r2SCAN+rVV10 predicts that a surface Si atom (bonded to H and 2 Si, and to Si of the adsorbate; 0.1 Å above the adsorbate-free surface's top heavy atom; one of 2 alike) beside reacted SiF2 (inserted into a surface Si-Si bond) on (2×1)-reconstructed Si(100) surface with each dimer atom capped by one H (at a coverage of 0.85/nm²) (remark: other products may be lower) has a bond length Si-H of 1.50 Å, a bond length Si-Si of 2.35 Å and a bond length Si-Si (to the adsorbate) of 2.34 Å.